* monoclinic hafnium dioxide (#14), Sn$_{\mathrm{Hf}}$–N$_{\mathrm{i}}$, charge 0, spin 1/2, about C1 symmetry, nucleus: Hf with 7 O at 2.10 to 2.26 Å and 1 N at 2.25 Å, 2.25 Å from the atom with the most spin: HSE06 (remark: the isotropic part lacks core polarization) principal ¹⁷⁷Hf hyperfine value (smallest in size) -8.20 MHz, principal ¹⁷⁷Hf hyperfine value (middle in size) -13.2 MHz, principal ¹⁷⁷Hf hyperfine value (largest in size) -14.1 MHz